- H6Na3V [R-3]: revTPSS (remark: doubtful: it includes the strain energy of another functional's geometry) formation energy per atom -0.11 eV/atom
- AlIn3P3Sb [Cm]: HSE06 (remark: without LO-TO splitting) highest phonon wavenumber at q = 0 (without LO–TO splitting) 402 cm⁻¹